Formula, Space group, System, Theory, Remark, Result
a free-standing (010) film of 6 cation layers cut from monoclinic (P21/c) HfO2, -, with 2 HCl taken up on each face per 26 Å² cell, PBEsol on r2SCAN+rVV10 geometries, not checked against measurements, "surface formation energy (mean of both faces, relative to the crystal and free HCl at 0 K) -0.2 J/m2; excess energy over the bulk monoclinic (P21/c) polymorph and free HCl molecules at 0 K -42.8 meV per cation; ΔE per adsorbed HCl with respect to the clean film (negative when adsorption is favored) -1.344 eV"
a free-standing (011) film of 8 cation layers cut from monoclinic (P21/c) Hf0.5Zr0.5O2, -, "Hf and Zr in alternate planes, with 3 × (O replaced by 2 F) on each face per 38 Å² cell", r2SCAN+rVV10, not checked against measurements, "surface formation energy (mean of both faces, relative to the crystal and free HF and H2O at 0 K) -0.8 J/m2; energy with respect to the bulk monoclinic (P21/c) phase and isolated HF and H2O molecules at 0 K -222.0 meV per cation; reaction energy ΔE_r of the pristine film with HF, releasing H2O, per O replaced by 2 F (negative if favourable) -2.069 eV; abs. face-to-face vacuum-level offset 0.06 eV; shift in bulk-based ionization potential from the bare-slab value (averaged over both surfaces) 3.33 eV"
freestanding 2-cation-layer (100) slab cleaved from bulk C2/m β-Ga2O3, -, "Miller indices referred to a 12.2 × 3.0 × 5.8 Å cell, clean surface", one-shot HSE06 on r2SCAN+rVV10 orbitals and geometries, not checked against measurements, surface formation energy (mean of both faces) 0.5 J/m2; energy relative to the bulk β (C2/m) phase 269.7 meV per cation
free-standing (110) slab of monoclinic (P21/c) ZrO2 with 8 cation layers, -, "biaxially strained by +3%, no adsorbates", LDA on r2SCAN+rVV10 geometries, not checked against measurements, "surface formation energy (mean of both faces, relative to the equally strained crystal) 1.5 J/m2; energy relative to the unstrained bulk monoclinic (P21/c) phase 573.0 meV per cation; energy of the corresponding bulk at the same strain with respect to unstrained monoclinic (P21/c) bulk 103.1 meV per cation; abs. face-to-face vacuum-level offset 0.00 eV"
Rh2Si, Pnma, "(111) surface, outer planes as cut: Rh/Rh/Rh/Rh at depths of 0.0/0.2/0.4/0.5 Å, axes: 5.5 × 3.9 × 7.4 Å", rev-vdW-DF2, not checked against measurements, surface formation energy (at mid-range chemical potentials) 2.8 J/m2; surface formation energy (Si-poor limit) 2.6 J/m2; surface formation energy (Si-rich limit) 3.0 J/m2
free-standing (001)-cut slab of Pbca TiO2 (brookite) containing 6 layers of metal atoms, -, "hkl in the 9.2 × 5.4 × 5.1 Å cell setting, 7 H2O/50 Å² adsorbed on each face", LDA on r2SCAN+rVV10 geometries, the same calculation in r2SCAN+rVV10 missed its lab check, "surface formation energy (mean of both faces, relative to the crystal and free H2O at 0 K) -1.6 J/m2; ΔE per adsorbed H2O with respect to the clean film (negative when adsorption is favored) -1.297 eV"
free-standing (110) film of 10 cation layers cut from zinc blende (F-43m) GaN, -, "Miller indices referred to a 4.5 × 4.5 × 4.5 Å cell, clean surface", PBEsol on r2SCAN+rVV10 geometries, not checked against measurements, surface formation energy (mean of both faces) 1.9 J/m2; energy relative to bulk wurtzite (P63mc) 358.3 meV per cation; energy of the crystal that it was cut from relative to the bulk wurtzite (P63mc) phase 11.9 meV per cation; abs. face-to-face vacuum-level offset 0.00 eV
"unsupported w-ZnO(11-20) film (P6_3mc, 10 cation layers)", -, "29 Å² surface cell, 2 H2O added to each of the top and bottom faces", LDA on r2SCAN+rVV10 geometries, the same calculation in r2SCAN+rVV10 missed its lab check, "surface formation energy (mean of both faces, relative to the crystal and free H2O at 0 K) -0.6 J/m2; ΔE per adsorbed H2O with respect to the clean film (negative when adsorption is favored) -1.647 eV"